hafnium tritelluride (HfTe₃) [P2₁/m] | r²SCAN+D4 | shear elastic modulus: 18 GPa | E: 44 GPa